DFT results

Within LAK on r2SCAN geometries, an O atom (bonded to 3 In, 1 Ga and 1 Zn; 3.94 Å from the defect) at an O vacancy (charge +2; the missing O was bonded to 1 In, 1 Ga and 2 Zn; nearest metals Zn at 1.9 Å, Ga at 2.1 Å, Zn at 2.5 Å, In at 3.0 Å and Ga at 3.1 Å) in InGaZnO4 with an amorphous structure (remark: such values missed their lab check; a learned potential made the glass) is found to have an electric quadrupole coupling constant C_Q of the O-17 nucleus of 2.09 MHz.